Calculated properties

Calculations on Au₂Pt₇Ba₃ [R3̄m] with DFT-r2SCAN yield a density of states at the Fermi energy including spin-orbit interaction of 0.54 per eV per atom. Calculations on Ca3RuGa3 [C2/m] with DFT-r2SCAN yield an E_f of -0.46 eV atom⁻¹.